DFT results

When PbSi4C7 (P-6, no. 174) (uniaxial strain ∥ [1-100]: -1.5%) is calculated with PBE+D3(BJ) (remark: doubtful: the gap is so narrow that the bands may be inverted), the hole effective mass (harmonic mean over directions) is 0.121 m0.
We ran GGA-PBE on Ga7Te10 (R32) and found that its hole effective mass (harmonic mean over directions) is 2.206 m0.